[SOGGA11] GeNb6Pt (Pm-3), Nb_Ge^0, supercell of 32 atoms: DOS near EF (about ±0.4 eV) = 1.067 states/eV per atom
[DFT-HSE06] Cd2Zn4SeTe5 (P1): calculated maximum gap around the Fermi energy = 1.454 eV, calculated highest occupied to lowest unoccupied eigenvalue gap = 1.454 eV
[DFT-PBEsol] CaGa2PdSi (C2): elastic Debye temperature θD = 322.9 K
[DFT-HSE06] GaSn3Zr5 (P63/mcm), Ti_Zr (8-fold site), 1-in-20 replacement: substitution energy E_sub = 0.48 eV
[r2SCAN+rVV10] L12 Rh3Ta (Pm-3m), Pb_Ta, 1-in-8 replacement: DOS near EF (about ±0.4 eV) = 0.597 states/eV per atom
[DFT (LDA)] Br6Ca2Hg (C2/m), 2D sheet, 1 ML: average electron effective mass = 0.71 m_e
[DFT-PBEsol] As2CuFe2H2O10 (P-1), Vac_O^0 (next to 1 H), 34 atoms per supercell, pure elements as reference (remark: not the ground state; doubtful): E_form = 3.24 eV
[DFT-r2SCAN] La2S3 (R-3c): ΔEf = -2.46 eV atom⁻¹; vs lab value: La2S3 (phase not stated): formation enthalpy -306.8 kcal/mol (298 K)
[optB88-vdW] NbSbSi (P4/nmm): DOS near EF (about ±0.4 eV) = 0.230 states/eV per atom
[DFT-r2SCAN] scheelite SrWO4 (I41/a): average nearest-neighbor distance ⟨dNN⟩ = 1.927 Å, unit-cell parameter a = 5.446 Å, unit-cell parameter c = 11.94 Å, average nearest-neighbor distance around Sr (CN = 8) = 2.599 Å; vs lab value: a = 5.41, c = 11.92 Å (H0_4 type)
[DFT-r2SCAN] CaHg, (110) film, about 10 Å thick: vacuum work function = 3.25 eV
[DFT-PBEsol] AlLaO6Ru2 (Pmn21): DOS near EF (about ±0.4 eV) = 0.610 states/eV per atom
[DFT-PBEsol] MnFe5CoNi5 (P4mm), Cu substituting for Ni (site 2 of 5), 10% Cu: DOS near EF (about ±0.4 eV) = 0.978 states/eV per atom, spin polarization around the Fermi energy = -8.93 %, net magnetic moment of the simulation cell (spin only) = 32.14 μB, largest on-site spin moment = 2.562 μB
[DFT-PBEsol] Li2CaGe (Fm-3m), (110) surface, 6.9 Å film: DOS near EF (about ±0.2 eV) = 0.274 states/eV per atom
[DFT (LDA)] I3RbZn (C2/m), (001) surface plane, d_slab = 17.5 Å: electron affinity (EA) = 2.62 eV
[DFT-r2SCAN] PbSe3Zr (Pnma): volume per atom = 28.0 Å³/atom
[DFT-HSE06] Ir2RhW (Amm2), Vac_W^0 (site 1 of 2), 32 atoms per supercell, pure elements as reference (remark: doubtful: it includes the strain energy of another functional's geometry): E_form = 3.00 eV
[SevenNet-0 (machine-learned potential)] BiF2O2Y (P-4m2), O_i^0, 24 atoms per supercell, pure elements as reference: E_form = 1.13 eV
[DFT-r2SCAN] copper(III) fluoride (P6322), O_i^0, in the copper-rich limit, using a cell of 24 atoms (remark: doubtful): E_form = -0.21 eV
[DFT-r2SCAN] Al4GaPSb4 (Imm2), (100) surface plane, d_slab = 6.4 Å: ionization potential (IP) = 5.26 eV
[PET-OMAD-S (machine-learned potential)] Hg2Te5Zn3 (R3m), (11-20) surface plane, d_slab = 6.6 Å: specific surface energy = 0.24 J m-2
[WC] calcium, thin film exposing the (0001) face, approximately 13 Å thick, with La on the outermost Ca sites: DOS near EF (about ±0.2 eV) = 2.288 states/eV per atom
[HISS] SSeSn, S_Se^0 in a sheet, supercell of 24 atoms: calculated maximum gap around the Fermi energy = 2.272 eV, calculated highest occupied to lowest unoccupied eigenvalue gap = 2.272 eV
[HSE12] Pd5Sn (C2/m), (010) surface plane, d_slab = 8.0 Å: DOS near EF (about ±0.2 eV) = 0.289 states/eV per atom